Calculated properties

Q: What does r2SCAN give for bcc W Σ3 (111)[1-10] symmetric tilt grain boundary containing Ti solute (one solute atom per 0.70 nm²) (remark: not checked against measurements)?
A: The free-surface segregation energy, ΔE_seg^FS, relative to substitutional solute in bulk W, for the lowest-energy site on either fracture surface (negative = segregation favored) is -0.48 eV.